Simulation summary

HSE06 hybrid DFT run on Al2NiO4 (space group I4_1/amd, No. 141), point defect Sc_Al, 1 out of 8 finished: net spin moment of the cell = 8 μB, largest spin moment on one atom = 1.726 μB
r2SCAN meta-GGA run on CdZn5SSe5 (space group Cm), neutral Zn vacancy (site 2 of 5), 36-atom cell (remark: doubtful: the moment doesn't fit the electron count, so bands are partly filled on this k-mesh) finished: net spin moment of the cell = 0.987 μB, largest spin moment on one atom = 0.165 μB
r2SCAN meta-GGA run on 2H-CuScO2, point defect Nb_Cu, 1 out of 8 finished: net spin moment of the cell = 2 μB
r2SCAN meta-GGA run on KCsSeF6 (space group P312, No. 149), point defect Se_i×, periodic cell with 27 atoms finished: net spin moment of the cell = 2 μB, largest spin moment on one atom = 1.104 μB